Within RPBE ΔSCF on r2SCAN+rVV10 geometries, a surface Ir atom (bonded to H and 9 Ir, and to Si of the adsorbate; 0.1 Å above the adsorbate-free surface's top heavy atom; one of 3 alike) beside reacted SiH3(NEt2) (split into C4H10NSi (on Ir) and 3 × H (on Ir)) on bare (111)-oriented iridium surface (adsorption density 0.98 nm⁻²) (remark: its lab check passed, but had no case like this; other products may be lower) is found to have an Ir 4f7/2 core-level binding energy (CLBE, Fermi-level reference, aligned to one measured peak) of 60.49 eV and a XPS chemical shift of Ir 4f7/2 from the substrate component of -0.32 eV.